Relaxed structures from a DFT study of Re on Al's site in Ga3AlP4 (P-43m)

They can include metastable forms and reference structures, such as a clean host or a free molecule. Learned potentials proposed many of the starting structures, and made any amorphous part.

A periodic cell (Al11Ga36P48Re, charge -1, atomic moments summing to 0.6 μB), relaxed in r2SCAN with forces of up to 0.13 eV/Å left:
96
Lattice="5.4595 10.9189 5.4595 5.4595 5.4595 -10.9189 -5.4595 10.9189 -5.4595" pbc="T T T"
Ga 2.734 21.834 -13.642
P 1.369 15.009 -12.287
Ga 2.728 13.644 -10.922
Al 0.002 16.368 -10.926
Ga 2.734 19.107 -10.919
P 4.096 9.545 -9.555
P 1.362 12.277 -9.557
P -1.364 15.008 -9.555
P 4.093 15.011 -9.554
P 1.363 17.741 -9.558
P 4.093 20.476 -9.551
Ga 5.477 8.152 -8.218
Ga 2.731 10.909 -8.192
Ga -0.005 13.637 -8.187
Ga 5.465 13.647 -8.188
Ga 2.728 16.375 -8.188
Ga -0.003 19.101 -8.188
Ga 5.458 19.106 -8.189
Ga 2.729 21.838 -8.182
Ga 5.452 24.576 -8.201
P 4.1 6.82 -6.826
P 1.366 9.549 -6.823
P 6.822 9.54 -6.836
P -1.366 12.277 -6.82
P 4.098 12.278 -6.826
P 1.36 15.01 -6.825
P 6.828 15.011 -6.825
P 4.095 17.738 -6.821
P 1.362 20.468 -6.824
P 6.816 20.474 -6.822
P 4.093 23.2 -6.818
Ga 2.734 8.178 -5.462
Al -0.004 10.909 -5.458
Al 5.469 10.911 -5.465
Ga 2.731 13.643 -5.461
Al -0.004 16.368 -5.451
Al 5.465 16.371 -5.46
Ga 2.729 19.102 -5.455
Ga 8.186 19.103 -5.465
Al 5.448 21.831 -5.457
Ga 2.728 24.553 -5.454
Ga -2.751 13.617 -5.443
Ga 8.217 13.67 -5.441
P 1.362 6.818 -4.096
P -1.368 9.549 -4.095
P 4.096 9.553 -4.098
P -4.133 12.186 -4.139
P 1.363 12.28 -4.097
P 6.829 12.285 -4.099
P -1.374 15 -4.093
P 4.096 15.008 -4.095
P 9.644 15.066 -4.148
P 1.359 17.741 -4.09
P 6.827 17.737 -4.1
P 4.092 20.463 -4.085
Ga 8.22 16.36 -2.756
Ga 2.729 5.45 -2.729
Ga -0.004 8.186 -2.733
Ga -2.731 10.922 -2.733
Ga 2.729 10.914 -2.729
Ga 0 13.644 -2.724
Ga 5.463 13.642 -2.725
Ga 2.735 16.376 -2.729
Ga 0.018 19.123 -2.699
Ga 5.468 19.095 -2.732
Ga 2.713 21.818 -2.708
P 1.365 4.086 -1.368
P -1.363 6.816 -1.364
P 4.094 6.817 -1.36
P 1.365 9.548 -1.365
P -1.359 12.283 -1.358
P 4.096 12.277 -1.362
P 1.366 15.015 -1.365
P 6.841 15.005 -1.373
P -1.364 17.742 -1.363
P 4.105 17.736 -1.37
P 1.326 20.516 -1.283
Al 0 5.446 -0.001
Ga 2.734 8.188 0.008
Al -0.004 10.918 -0.004
Al 5.46 10.911 0.007
Ga 2.729 13.646 0
Al 0.003 16.382 0.003
Al 5.47 16.369 -0.016
Ga 2.725 19.111 -0.013
P 1.364 6.817 1.363
P 4.097 9.55 1.372
P 1.35 12.285 1.351
P 6.823 12.276 1.367
P 4.099 15.016 1.354
P 1.368 17.743 1.363
Ga 2.718 10.918 2.718
Ga 5.456 13.645 2.721
Ga 2.725 16.374 2.724
P 4.072 12.281 4.072
Re 5.419 10.961 5.408

A periodic cell (Al11Ga36P48Re, charge +1, atomic moments summing to 0.8 μB), relaxed in r2SCAN:
96
Lattice="5.4595 10.9189 5.4595 5.4595 5.4595 -10.9189 -5.4595 10.9189 -5.4595" pbc="T T T"
Ga 0.021 13.646 -13.639
P 1.364 15.019 -12.276
Ga 2.725 8.201 -10.892
Al 0.003 10.926 -10.912
Ga 2.737 13.651 -10.914
Al 0.002 16.381 -10.908
Ga 2.728 19.111 -10.918
P 4.095 9.568 -9.552
P 1.364 12.293 -9.554
P -1.369 15.018 -9.554
P 4.091 15.026 -9.552
P 1.364 17.751 -9.556
P 4.092 20.477 -9.553
Ga 2.721 5.504 -8.178
Ga -0.005 8.197 -8.182
Ga 5.438 8.201 -8.18
Ga 2.727 10.93 -8.185
Ga -2.718 10.965 -8.199
Ga 0.004 13.661 -8.19
Ga 5.453 13.652 -8.195
Ga 2.727 16.388 -8.187
Ga 5.456 19.111 -8.187
Ga 2.727 21.839 -8.191
P 4.099 6.83 -6.813
P 1.365 9.56 -6.828
P 6.829 9.555 -6.834
P -1.353 12.29 -6.819
P 4.096 12.292 -6.824
P 1.367 15.022 -6.822
P 6.814 15.021 -6.824
P 4.095 17.752 -6.821
P 1.366 20.477 -6.826
P 6.829 20.469 -6.824
P 4.094 23.207 -6.829
Ga 2.736 2.738 -5.464
Al 0.008 5.466 -5.456
Ga 2.728 8.201 -5.455
Re -5.453 10.907 -5.452
Al 0.011 10.922 -5.457
Al 5.457 10.92 -5.467
Ga 8.181 13.646 -5.482
Ga -2.72 13.662 -5.481
Ga 2.73 13.653 -5.458
Al -0.007 16.38 -5.461
Al 5.448 16.381 -5.458
Ga 2.723 19.108 -5.46
Ga -2.72 8.186 -5.439
P 1.366 6.834 -4.096
P -1.357 9.559 -4.096
P 4.097 9.562 -4.093
P -4.138 12.264 -4.14
P 1.363 12.292 -4.096
P 6.829 12.289 -4.103
P -1.373 15.015 -4.09
P 4.093 15.018 -4.092
P 9.588 15.048 -4.127
P 1.357 17.749 -4.089
P 6.812 17.75 -4.099
P 4.079 20.477 -4.086
Ga 0.029 2.741 -2.735
Ga -2.724 5.466 -2.724
Ga 2.734 5.471 -2.732
Ga 0.005 8.191 -2.723
Ga 5.46 8.193 -2.73
Ga -2.718 10.893 -2.718
Ga 2.732 10.928 -2.732
Ga 5.458 13.648 -2.736
Ga 0.001 13.652 -2.731
Ga 2.727 16.381 -2.731
Ga -0.024 19.106 -2.737
P 1.367 4.108 -1.365
P -1.361 6.83 -1.361
P 4.096 6.832 -1.364
P 1.367 9.566 -1.369
P -1.371 12.291 -1.372
P 4.097 12.291 -1.365
P 1.365 15.018 -1.367
P 6.832 15.017 -1.381
P -1.362 17.741 -1.362
P 4.09 17.747 -1.365
P 1.332 20.509 -1.329
Al 0.003 5.469 0.003
Ga 2.723 8.193 -0.007
Al 0.002 10.919 0.002
Al 5.46 10.921 -0.011
Ga 2.731 13.651 -0.003
Al 0.001 16.372 0.001
P 1.364 6.835 1.363
P 4.094 9.561 1.355
P 1.374 12.293 1.374
P 6.82 12.289 1.352
P 4.096 15.008 1.37
P 1.364 17.741 1.363
Ga 2.725 5.468 2.725
Ga 2.721 10.892 2.722
P 4.15 12.249 4.149

A periodic cell (Al5Ga18P24Re, charge +2, net moment 2 μB), relaxed in HSE06 with forces of up to 0.10 eV/Å left:
48
Lattice="-5.4595 -5.4595 5.4595 -5.4595 5.4595 5.4595 -5.4595 0 -10.9189" pbc="T T T"
Ga -8.207 0.06 -8.166
P -6.826 1.38 -6.808
Ga -8.161 -2.701 -5.507
Al -5.463 0.001 -5.437
Ga -8.177 2.723 -5.405
P -9.593 -4.12 -4.13
P -6.832 -1.376 -4.091
P -9.551 1.352 -4.095
P -4.09 1.367 -4.081
Ga -2.757 -0.047 -2.752
Ga -10.961 -2.7 -2.705
Ga -8.18 -0.008 -2.723
Ga -10.856 2.722 -2.716
Ga -5.464 2.719 -2.721
P -6.83 -4.092 -1.383
P -9.541 -1.379 -1.371
P -4.116 -1.359 -1.361
P -12.274 1.378 -1.377
P -6.827 1.36 -1.361
P -9.558 4.109 -1.351
Ga -8.19 -2.75 -0.002
Al -10.901 0 -0.014
Al -5.479 -0.001 0.011
Ga -8.189 2.721 -0.002
P -1.328 -1.32 1.328
P -6.821 4.109 1.349
P -12.263 -1.358 1.357
P -6.838 -1.38 1.368
P -9.55 1.36 1.357
P -4.109 1.378 1.374
Ga -5.419 -2.7 2.702
Ga -13.623 -0.048 2.747
Ga -8.2 -0.009 2.72
Ga -10.916 2.717 2.716
Ga -5.523 2.723 2.713
P -6.787 -4.122 4.13
P -9.548 -1.376 4.089
P -4.088 -1.354 4.086
P -6.828 1.352 4.092
Al -10.917 0.001 5.435
Ga -8.204 2.722 5.402
Re -5.465 -5.444 5.465
Ga -8.218 -2.701 5.503
Al -5.46 0.009 5.458
P -6.832 -1.35 6.831
P -9.555 1.378 6.81
Ga -8.171 0.061 8.162
P -9.603 -1.311 9.597

A periodic cell (Al5Ga18P24Re, charge +1, net moment 1 μB), relaxed in HSE06:
48
Lattice="-5.4595 -5.4595 5.4595 -5.4595 5.4595 5.4595 -5.4595 0 -10.9189" pbc="T T T"
Ga -8.194 0.042 -8.179
P -6.82 1.377 -6.814
Ga -8.174 -2.714 -5.488
Al -5.457 0.005 -5.445
Ga -8.188 2.728 -5.433
P -9.596 -4.115 -4.138
P -6.831 -1.365 -4.099
P -9.551 1.354 -4.095
Ga -10.94 -2.714 -2.721
Ga -8.182 -0.002 -2.724
Ga -2.741 -0.034 -2.734
Ga -10.885 2.729 -2.729
Ga -5.458 2.728 -2.722
P -6.838 -4.092 -1.383
P -9.55 -1.37 -1.368
P -4.111 -1.365 -1.36
P -12.278 1.374 -1.373
P -6.822 1.366 -1.361
P -9.559 4.106 -1.357
Ga -8.19 -2.736 -0.002
Al -10.911 0.003 -0.009
Al -5.469 0.003 0.008
Ga -8.189 2.73 -0.002
P -9.542 -4.091 1.379
P -12.268 -1.364 1.357
P -6.828 -1.371 1.366
P -9.555 1.367 1.358
P -4.104 1.376 1.371
P -6.822 4.106 1.355
Ga -5.439 -2.715 2.718
Ga -13.639 -0.036 2.73
Ga -8.197 -0.003 2.72
Ga -10.922 2.727 2.718
Ga -5.494 2.731 2.727
P -6.784 -4.116 4.137
P -9.55 -1.364 4.095
P -4.086 -1.356 4.085
P -6.828 1.355 4.092
P -4.142 4.127 4.14
Al -10.924 0.005 5.442
Ga -8.193 2.726 5.43
Re -5.465 -5.453 5.464
Ga -8.205 -2.714 5.482
Al -5.461 0.005 5.458
P -6.836 -1.354 6.832
P -9.561 1.373 6.814
P -6.787 4.121 6.786
Ga -8.186 0.041 8.176

A periodic cell (Al5Ga18P24Re), relaxed in HSE06 with forces of up to 0.13 eV/Å left:
48
Lattice="-5.4595 -5.4595 5.4595 -5.4595 5.4595 5.4595 -5.4595 0 -10.9189" pbc="T T T"
P -6.833 1.365 -6.828
Ga -8.202 -2.738 -5.478
Al -5.469 -0.007 -5.466
Ga -8.208 2.725 -5.465
P -9.609 -4.144 -4.15
P -6.835 -1.377 -4.108
P -9.563 1.349 -4.103
P -4.095 1.348 -4.097
Ga -10.933 -2.74 -2.746
Ga -8.198 -0.015 -2.738
Ga -2.732 -0.019 -2.729
Ga -10.919 2.724 -2.745
Ga -5.467 2.716 -2.738
P -9.567 -1.378 -1.373
P -4.11 -1.379 -1.372
P -6.831 1.35 -1.371
P -12.291 1.362 -1.377
P -9.564 4.089 -1.37
Ga -8.2 -2.747 -0.012
Al -10.932 -0.009 -0.012
Al -5.466 -0.009 -0.004
Ga -8.198 2.72 -0.009
P -1.347 -1.338 1.329
P -12.289 -1.378 1.356
P -6.834 -1.38 1.352
P -9.564 1.349 1.354
P -4.109 1.364 1.361
P -6.833 4.09 1.353
Ga -5.464 -2.737 2.726
Ga -13.666 -0.018 2.71
Ga -8.199 -0.016 2.721
Ga -2.739 0.005 2.724
Ga -10.93 2.716 2.718
Ga -5.478 2.727 2.73
P -6.788 -4.144 4.129
P -9.56 -1.379 4.09
P -4.101 -1.368 4.084
P -12.302 1.347 4.078
P -6.834 1.349 4.088
P -4.139 4.13 4.121
Al -10.928 -0.009 5.447
Ga -8.192 2.722 5.447
Ga -8.193 -2.741 5.458
Al -5.469 -0.01 5.452
Re -5.475 5.439 5.456
P -6.837 -1.368 6.819
P -9.568 1.364 6.813
Ga -8.2 0.005 8.176

A periodic cell (Al5Ga18P24Re, charge -1, net moment 1 μB), relaxed in HSE06 with forces of up to 0.10 eV/Å left:
48
Lattice="-5.4595 -5.4595 5.4595 -5.4595 5.4595 5.4595 -5.4595 0 -10.9189" pbc="T T T"
P -6.83 1.354 -6.839
Ga -8.221 -2.768 -5.457
Al -5.466 -0.003 -5.469
Ga -8.192 2.736 -5.489
P -9.636 -4.181 -4.187
P -6.842 -1.366 -4.115
P -9.569 1.376 -4.113
P -4.089 1.353 -4.098
Ga -10.911 -2.772 -2.775
Ga -5.481 -2.729 -2.739
Ga -8.205 0.005 -2.748
Ga -2.717 0.007 -2.707
Ga -10.945 2.743 -2.745
P -6.85 -4.105 -1.379
P -9.569 -1.371 -1.385
P -4.113 -1.372 -1.375
P -12.291 1.356 -1.377
P -6.827 1.359 -1.375
P -9.559 4.095 -1.375
Ga -8.2 -2.724 -0.01
Al -10.929 -0.008 -0.014
Al -5.468 -0.008 -0.002
Ga -8.199 2.727 -0.01
P -12.284 -1.372 1.359
P -6.828 -1.374 1.366
P -1.407 -1.322 1.374
P -9.569 1.359 1.358
P -4.108 1.358 1.361
P -6.842 4.095 1.357
Ga -10.916 -2.729 2.72
Ga -13.68 0.006 2.691
Ga -8.192 0.003 2.73
Ga -2.772 -0.013 2.749
Ga -5.454 2.745 2.728
Ga -5.484 -2.771 2.757
P -9.555 -1.366 4.096
P -4.125 -1.384 4.112
P -6.83 1.377 4.096
P -6.759 -4.181 4.17
Ga -8.175 -2.767 5.436
Al -10.934 -0.005 5.451
Al -5.471 -0.009 5.452
Ga -8.206 2.735 5.473
Re -5.47 5.342 5.453
P -6.815 -1.385 6.793
P -9.571 1.353 6.821
Ga -8.169 -0.012 8.152
P -9.535 -1.317 9.531

A periodic cell (Al5Ga18P24Re, charge -2), relaxed in HSE06 with forces of up to 0.12 eV/Å left:
48
Lattice="-5.4595 -5.4595 5.4595 -5.4595 5.4595 5.4595 -5.4595 0 -10.9189" pbc="T T T"
P -9.594 -1.389 -6.781
P -6.811 1.365 -6.838
Al -5.453 0.014 -5.461
Ga -8.179 2.75 -5.5
Re -10.901 5.25 -5.474
Ga -8.24 -2.779 -5.421
P -9.661 -4.229 -4.217
P -6.84 -1.339 -4.109
P -9.566 1.405 -4.104
Ga -10.877 -2.786 -2.799
Ga -5.478 -2.697 -2.731
Ga -8.204 0.03 -2.741
Ga -2.7 0.034 -2.683
Ga -10.965 2.775 -2.743
P -6.849 -4.081 -1.376
P -9.568 -1.351 -1.376
P -4.104 -1.36 -1.358
P -14.929 -1.292 -1.428
P -12.287 1.377 -1.363
P -6.819 1.381 -1.371
P -9.553 4.107 -1.37
Ga -8.191 -2.688 0.001
Al -10.921 0.013 -0.006
Al -5.46 0.011 0.006
Ga -8.19 2.751 0
P -9.537 -4.083 1.373
P -12.276 -1.359 1.358
P -6.811 -1.354 1.379
P -1.428 -1.265 1.403
P -9.561 1.382 1.372
P -4.09 1.371 1.358
P -6.831 4.109 1.373
Ga -10.905 -2.697 2.729
Ga -13.684 0.029 2.683
Ga -8.178 0.028 2.74
Ga -5.421 2.763 2.732
Ga -5.505 -2.791 2.799
Ga -2.788 -0.006 2.782
P -9.547 -1.335 4.109
P -6.821 1.407 4.106
P -6.721 -4.231 4.222
Ga -8.14 -2.774 5.415
Al -10.934 0.017 5.459
Al -5.463 0 5.458
Ga -8.197 2.76 5.507
P -6.789 -1.386 6.783
P -9.572 1.369 6.836
Ga -8.132 0.01 8.132

A periodic cell (Al5Ga18P24Re, charge +4), relaxed in HSE06:
48
Lattice="-5.4595 -5.4595 5.4595 -5.4595 5.4595 5.4595 -5.4595 0 -10.9189" pbc="T T T"
P -6.732 -1.272 -9.626
Ga -8.244 0.105 -8.132
P -9.541 -1.365 -6.832
P -6.821 1.38 -6.805
Re -10.92 -5.424 -5.456
Ga -8.125 -2.678 -5.52
Al -5.468 -0.002 -5.428
Ga -8.137 2.684 -5.354
P -9.61 -4.123 -4.144
P -6.823 -1.377 -4.078
P -9.551 1.336 -4.096
Ga -2.806 -0.067 -2.784
Ga -10.981 -2.676 -2.681
Ga -8.169 -0.019 -2.711
Ga -10.796 2.678 -2.668
Ga -5.467 2.711 -2.721
P -6.822 -4.081 -1.376
P -9.529 -1.386 -1.37
P -4.122 -1.351 -1.352
P -12.266 1.374 -1.368
P -6.83 1.363 -1.366
P -9.553 4.126 -1.345
Ga -8.192 -2.759 -0.001
Al -10.879 -0.005 -0.014
Al -5.502 -0.008 0.011
Ga -8.186 2.703 -0.001
P -6.828 4.13 1.345
P -9.561 -4.083 1.372
P -6.851 -1.389 1.371
P -12.256 -1.346 1.353
P -9.546 1.363 1.361
P -4.12 1.374 1.365
Ga -5.396 -2.676 2.677
Ga -8.212 -0.02 2.709
Ga -10.915 2.707 2.712
Ga -5.581 2.68 2.661
Ga -13.581 -0.064 2.778
P -9.561 -1.375 4.077
P -6.826 1.337 4.092
P -6.774 -4.131 4.156
Al -10.915 0.002 5.426
Ga -8.239 2.68 5.352
Ga -8.259 -2.676 5.517
Al -5.457 0.002 5.455
P -6.836 -1.359 6.826
P -9.56 1.377 6.809
Ga -8.126 0.105 8.12
P -9.654 -1.267 9.629

A periodic cell (Al5Ga18P24Re, charge -4, net moment 2 μB), relaxed in HSE06:
48
Lattice="-5.4595 -5.4595 5.4595 -5.4595 5.4595 5.4595 -5.4595 0 -10.9189" pbc="T T T"
P -6.802 1.336 -6.867
Al -5.443 0.023 -5.48
Ga -8.194 2.731 -5.532
Ga -8.24 -2.768 -5.4
P -9.632 -4.197 -4.186
P -6.811 -1.312 -4.102
P -9.57 1.394 -4.109
Ga -10.856 -2.779 -2.79
Ga -5.47 -2.68 -2.713
Ga -13.642 -0.054 -2.721
Ga -8.2 0.039 -2.743
Ga -2.689 0.052 -2.691
Ga -10.989 2.746 -2.741
P -4.074 -1.362 -1.355
P -15.009 -1.323 -1.358
P -9.57 -1.316 -1.359
P -6.81 1.392 -1.377
P -9.557 4.101 -1.385
P -6.836 -4.065 -1.344
P -12.313 1.346 -1.336
Ga -8.188 -2.652 0
Al -10.94 0.011 0.016
Al -5.443 0.012 -0.018
Ga -8.193 2.757 -0.003
P -9.543 -4.065 1.342
P -4.072 1.347 1.337
P -12.303 -1.363 1.354
P -6.807 -1.313 1.358
P -1.369 -1.326 1.353
P -9.571 1.392 1.375
P -6.829 4.097 1.381
Ga -10.911 -2.684 2.71
Ga -2.736 -0.056 2.716
Ga -8.181 0.037 2.739
Ga -13.686 0.051 2.686
Ga -5.394 2.745 2.742
Ga -5.52 -2.78 2.787
P -4.121 -1.397 4.118
P -9.571 -1.315 4.1
P -6.815 1.393 4.109
P -6.743 -4.197 4.181
Ga -8.139 -2.767 5.395
Al -10.941 0.021 5.482
Al -5.461 -0.027 5.458
Ga -8.189 2.731 5.532
Re -5.46 5.347 5.46
P -6.797 -1.399 6.797
P -9.579 1.335 6.866

A periodic cell (Al5Ga18P24Re, charge -3, net moment 1 μB), relaxed in HSE06 with forces of up to 0.15 eV/Å left:
48
Lattice="-5.4595 -5.4595 5.4595 -5.4595 5.4595 5.4595 -5.4595 0 -10.9189" pbc="T T T"
P -9.591 -1.416 -6.784
P -6.834 1.356 -6.847
Al -5.464 0.024 -5.477
Ga -8.196 2.774 -5.514
Ga -8.232 -2.798 -5.411
P -9.619 -4.241 -4.176
P -6.835 -1.328 -4.11
P -9.568 1.407 -4.114
Ga -10.869 -2.806 -2.789
Ga -13.602 -0.043 -2.762
Ga -5.48 -2.69 -2.723
Ga -8.206 0.039 -2.748
Ga -2.716 0.041 -2.716
Ga -10.967 2.772 -2.739
P -4.099 -1.351 -1.365
P -14.988 -1.263 -1.379
P -9.569 -1.337 -1.378
P -12.291 1.355 -1.364
P -6.816 1.387 -1.377
P -9.552 4.111 -1.37
P -6.824 -4.07 -1.34
Ga -8.189 -2.669 -0.002
Al -10.927 0.012 0.001
Al -5.455 0.018 -0.001
Ga -8.192 2.751 -0.002
P -9.555 -4.069 1.339
P -12.281 -1.355 1.365
P -6.811 -1.333 1.373
P -1.405 -1.289 1.395
P -9.566 1.386 1.375
P -4.091 1.362 1.364
P -6.83 4.107 1.367
Ga -10.902 -2.693 2.72
Ga -13.661 0.04 2.71
Ga -8.174 0.04 2.744
Ga -5.411 2.78 2.746
Ga -5.504 -2.802 2.775
Ga -2.78 -0.039 2.761
P -9.543 -1.332 4.106
P -6.814 1.406 4.113
P -6.748 -4.235 4.158
Ga -8.14 -2.798 5.404
Al -10.918 0.019 5.475
Al -5.46 -0.019 5.458
Ga -8.191 2.768 5.51
Re -5.475 5.326 5.47
P -6.785 -1.417 6.779
P -9.546 1.349 6.844

A periodic cell (Al5Ga18P24Re, charge +3, net moment 1 μB), relaxed in HSE06 with forces of up to 0.15 eV/Å left:
48
Lattice="-5.4595 -5.4595 5.4595 -5.4595 5.4595 5.4595 -5.4595 0 -10.9189" pbc="T T T"
P -6.815 1.372 -6.817
Re -10.922 -5.432 -5.454
Ga -8.133 -2.697 -5.525
Al -5.464 -0.002 -5.432
Ga -8.147 2.706 -5.39
P -12.193 4.138 -4.156
P -9.619 -4.114 -4.143
P -6.829 -1.382 -4.087
P -9.547 1.349 -4.107
Ga -2.777 -0.063 -2.777
Ga -10.959 -2.691 -2.695
Ga -8.169 -0.007 -2.723
Ga -10.834 2.709 -2.712
Ga -5.468 2.717 -2.727
P -6.824 -4.084 -1.392
P -9.527 -1.38 -1.377
P -4.119 -1.351 -1.361
P -12.259 1.367 -1.382
P -6.826 1.367 -1.365
P -9.56 4.119 -1.355
Ga -8.186 -2.752 -0.006
Al -10.88 -0.001 -0.021
Al -5.492 -0.003 0.004
Ga -8.188 2.724 -0.009
P -12.252 -1.349 1.343
P -6.816 4.118 1.34
P -9.552 -4.084 1.376
P -6.843 -1.378 1.366
P -9.543 1.364 1.352
P -4.12 1.371 1.365
Ga -5.415 -2.692 2.682
Ga -8.206 -0.011 2.713
Ga -10.907 2.715 2.71
Ga -5.539 2.713 2.695
Ga -13.599 -0.065 2.758
Ga -2.766 0.077 2.758
P -6.752 -4.12 4.138
P -9.551 -1.38 4.079
P -4.082 -1.371 4.078
P -6.825 1.351 4.089
P -4.198 4.149 4.157
Al -10.913 0.003 5.423
Al -5.453 0.009 5.447
Ga -8.225 2.703 5.375
Ga -8.24 -2.697 5.509
P -6.825 -1.363 6.822
P -9.557 1.37 6.813
Ga -8.141 0.072 8.142

A periodic cell (Al5Ga18P24Re, charge -2, net moment 2 μB), relaxed in HSE06:
48
Lattice="-5.4595 -5.4595 5.4595 -5.4595 5.4595 5.4595 -5.4595 0 -10.9189" pbc="T T T"
P -6.811 -1.29 -9.564
P -9.576 -1.4 -6.8
P -6.844 1.362 -6.837
Al -5.475 0.013 -5.482
Ga -8.206 2.773 -5.499
Ga -8.215 -2.783 -5.432
P -9.576 -4.197 -4.121
P -6.832 -1.35 -4.106
P -9.569 1.394 -4.111
Ga -10.89 -2.784 -2.763
Ga -8.205 0.024 -2.75
Ga -5.469 -2.71 -2.723
Ga -13.63 -0.043 -2.739
Ga -2.737 0.023 -2.745
Ga -10.957 2.765 -2.742
P -9.562 -1.351 -1.375
P -4.097 -1.353 -1.369
P -12.285 1.353 -1.37
P -6.82 1.371 -1.373
P -9.552 4.103 -1.363
P -6.81 -4.081 -1.335
P -15.031 -1.273 -1.34
Ga -8.189 -2.698 -0.002
Al -10.927 0.006 -0.001
Al -5.452 0.013 0.001
Re -0.015 -0.008 -0.002
Ga -8.191 2.738 -0.001
P -9.571 -4.082 1.332
P -12.28 -1.357 1.371
P -6.818 -1.345 1.368
P -9.561 1.371 1.372
P -4.093 1.361 1.372
P -6.828 4.101 1.361
Ga -10.91 -2.713 2.721
Ga -13.642 0.023 2.738
Ga -8.174 0.026 2.747
Ga -2.75 -0.041 2.739
Ga -5.421 2.773 2.748
Ga -5.485 -2.777 2.75
P -6.807 -4.179 4.102
P -9.55 -1.346 4.101
P -6.811 1.395 4.11
Ga -8.166 -2.775 5.426
Al -10.908 0.014 5.48
Al -5.461 -0.016 5.459
Ga -8.175 2.771 5.498
P -6.802 -1.401 6.799
P -9.535 1.36 6.835

A periodic cell (Al5Ga18P24Re, charge +2, net moment 2 μB), relaxed in DD-RSH-CAM:
48
Lattice="-5.4595 -5.4595 5.4595 -5.4595 5.4595 5.4595 -5.4595 0 -10.9189" pbc="T T T"
Ga -8.209 0.06 -8.167
P -6.822 1.375 -6.806
Ga -8.155 -2.699 -5.507
Al -5.462 0.002 -5.443
Ga -8.171 2.716 -5.4
P -9.589 -4.115 -4.127
P -6.821 -1.37 -4.097
P -9.555 1.345 -4.095
P -4.095 1.365 -4.092
Ga -2.76 -0.043 -2.756
Ga -10.961 -2.697 -2.704
Ga -8.179 -0.014 -2.723
Ga -10.852 2.721 -2.712
Ga -5.46 2.716 -2.724
P -6.825 -4.094 -1.372
P -9.55 -1.371 -1.362
P -4.121 -1.353 -1.36
P -12.266 1.375 -1.372
P -6.822 1.355 -1.363
P -9.556 4.113 -1.344
Ga -8.19 -2.744 -0.002
Al -10.905 0.002 -0.008
Al -5.477 0.003 0.007
Ga -8.189 2.712 -0.003
P -1.331 -1.328 1.328
P -6.824 4.112 1.342
P -12.259 -1.354 1.359
P -6.829 -1.373 1.36
P -9.556 1.355 1.359
P -4.116 1.375 1.371
Ga -5.417 -2.697 2.699
Ga -8.199 -0.014 2.718
Ga -10.919 2.716 2.719
Ga -5.528 2.722 2.708
Ga -13.62 -0.043 2.751
P -6.791 -4.115 4.126
P -9.559 -1.367 4.094
P -4.092 -1.349 4.092
P -6.824 1.345 4.093
Al -10.92 0.002 5.441
Ga -8.209 2.715 5.396
Re -5.465 -5.444 5.464
Ga -8.225 -2.699 5.501
Al -5.461 0.01 5.459
P -6.831 -1.347 6.827
P -9.559 1.373 6.806
Ga -8.169 0.062 8.163
P -9.598 -1.32 9.597

A periodic cell (Al5Ga18P24Re, charge +1, net moment 1 μB), relaxed in DD-RSH-CAM:
48
Lattice="-5.4595 -5.4595 5.4595 -5.4595 5.4595 5.4595 -5.4595 0 -10.9189" pbc="T T T"
P -6.813 1.372 -6.813
Ga -8.169 -2.708 -5.49
Al -5.457 0.004 -5.45
Ga -8.184 2.723 -5.432
P -9.594 -4.112 -4.138
P -6.818 -1.362 -4.102
P -9.554 1.35 -4.097
P -4.092 1.364 -4.089
Ga -10.938 -2.71 -2.718
Ga -8.183 -0.009 -2.726
Ga -2.742 -0.031 -2.741
Ga -10.885 2.726 -2.729
Ga -5.461 2.724 -2.724
P -6.828 -4.094 -1.375
P -9.554 -1.363 -1.357
P -4.113 -1.358 -1.358
P -12.271 1.371 -1.366
P -6.819 1.356 -1.36
P -9.56 4.106 -1.352
Ga -8.189 -2.739 -0.002
Al -10.914 0.003 -0.005
Al -5.467 0.003 0.006
Ga -8.189 2.722 -0.003
P -6.821 4.107 1.349
P -12.268 -1.36 1.357
P -6.824 -1.366 1.356
P -9.558 1.356 1.357
P -4.11 1.374 1.365
Ga -5.439 -2.71 2.715
Ga -13.637 -0.032 2.736
Ga -8.196 -0.009 2.722
Ga -2.738 0.045 2.739
Ga -10.917 2.724 2.719
Ga -5.496 2.73 2.726
P -6.786 -4.112 4.136
P -9.561 -1.36 4.098
P -4.091 -1.348 4.09
P -6.825 1.35 4.095
P -4.142 4.126 4.142
Al -10.924 0.004 5.447
Ga -8.198 2.72 5.428
Re -5.466 -5.447 5.464
Ga -8.21 -2.709 5.484
Al -5.461 0.009 5.459
P -6.83 -1.347 6.828
P -9.567 1.369 6.813
P -6.788 4.119 6.783
Ga -8.182 0.045 8.175

A periodic cell (Al5Ga18P24Re), relaxed in DD-RSH-CAM with forces of up to 0.13 eV/Å left:
48
Lattice="-5.4595 -5.4595 5.4595 -5.4595 5.4595 5.4595 -5.4595 0 -10.9189" pbc="T T T"
P -6.829 1.362 -6.826
Ga -8.202 -2.738 -5.477
Al -5.469 -0.007 -5.466
Ga -8.208 2.725 -5.465
P -9.61 -4.146 -4.151
P -6.832 -1.374 -4.11
P -9.566 1.346 -4.106
P -4.098 1.345 -4.1
Ga -10.932 -2.74 -2.746
Ga -8.198 -0.015 -2.738
Ga -2.732 -0.019 -2.729
Ga -10.919 2.724 -2.744
Ga -5.467 2.716 -2.738
P -9.569 -1.375 -1.369
P -4.113 -1.376 -1.369
P -6.829 1.347 -1.368
P -12.289 1.359 -1.374
P -9.567 4.092 -1.368
Ga -8.2 -2.747 -0.012
Al -10.932 -0.009 -0.011
Al -5.466 -0.009 -0.005
Ga -8.198 2.72 -0.009
P -6.831 -1.377 1.349
P -1.346 -1.336 1.327
P -12.286 -1.375 1.353
P -9.567 1.347 1.351
P -4.111 1.361 1.358
P -6.83 4.093 1.35
Ga -5.465 -2.736 2.726
Ga -13.666 -0.018 2.711
Ga -8.199 -0.016 2.721
Ga -2.739 0.004 2.725
Ga -10.93 2.716 2.718
Ga -5.478 2.727 2.729
P -6.787 -4.146 4.131
P -9.563 -1.376 4.092
P -4.104 -1.366 4.087
P -12.299 1.345 4.081
P -6.831 1.347 4.09
P -4.14 4.131 4.122
Al -10.929 -0.009 5.447
Ga -8.193 2.722 5.448
Ga -8.193 -2.74 5.458
Al -5.469 -0.01 5.452
Re -5.475 5.439 5.456
P -6.834 -1.365 6.816
P -9.571 1.361 6.811
Ga -8.2 0.004 8.176
